Calculated properties

formula  system  theory  remark  d_min(Si–Cl) [Å]  longest Si–Cl bond length [Å]  Si–Si bond length [Å]  height above the topmost non-hydrogen atom of the adsorbate-free surface [Å]
pristine Ir(111)  Si atom (in a molecule with no bond to the surface; bonded to 3 Cl and Si; one of 2 alike) of intact adsorbed Si2Cl6, 0.98 nm⁻² coverage  r2SCAN+rVV10  at best metastable, as a reacted form is lower  2.03  2.04  2.36  4.3